Computed values

Q: What does LDA give for MgZrPd2 [Fm-3m, cubic]?
A: The calculated energy gap is 0.00 eV.

Task: estimate the LDA result for the (010) surface of BeZn2S3 [Imm2, orthorhombic] (d_slab = 21.9 Å) (remark: doubtful: the result may owe much to the strain of another method's geometry).
Answer: calculated energy gap 2.65 eV

Task: estimate the r²SCAN+rVV10 result for the neutral gallium self-interstitial in Cr3GaTiSe8 [R3m, rhombohedral] (26-atom simulation cell) (remark: doubtful: the moment doesn't fit the electron count, so bands are partly filled on this k-mesh).
Answer: net magnetic moment of the simulation cell (spin only) 18.74 μ_B and maximum local spin moment 3.042 μ_B

Q: What does HSE06 give for NbCu2Al [P4/mmm]?
A: The DOS near EF (about ±0.4 eV) is 0.383 states/eV per atom.

Q: What does r2SCAN give for a neutral interstitial lithium atom in Ga2Al4AsSb5 [Pmm2, orthorhombic] (24-atom simulation cell)?
A: The greatest distance moved by any host atom is 0.129 angstrom.

Task: estimate the r2SCAN result for the (100) surface of KAgSe [P4/nmm, tetragonal] (d_slab = 13.3 Å).
Answer: surface energy 0.39 J/m2

Task: estimate the HSE06 result for the (10-10) surface of Co5Pd [P-3m1, trigonal] (d_slab = 13.1 Å) (remark: doubtful: it includes the strain energy of another functional's geometry).
Answer: surface energy 1.42 J/m2

Task: estimate the PET-OMat-S (machine-learned potential) result for a neutral Ge vacancy in Mn6BGe2 [P31m] (27-atom cell, from the pure elements).
Answer: formation energy E_f 2.30 eV

Q: What does HSE03 give for the (110) surface of Ti4IrCu [P4/mmm, tetragonal] (d_slab = 8.5 Å) (remark: doubtful: it includes the strain energy of another functional's geometry)?
A: The surface energy is 2.23 J/m2.

Task: estimate the PBEsol result for the (100) surface of SnGeTe2 [Fdd2] (10.8 Å film).
Answer: surface energy 0.40 J/m2

Task: estimate the PBEsol result for Rb2RuI6 [Fm-3m, cubic] (remark: without LO-TO splitting).
Answer: highest optical phonon frequency at Γ 193 cm-1

Q: What does PET-OMat-S+D3(BJ) (machine-learned potential) give for Mg2Ga2S2Se3 [P-3m1]?
A: The C44 is 13.17 GPa and the Poisson's ratio νH in the Hill approximation is 0.268.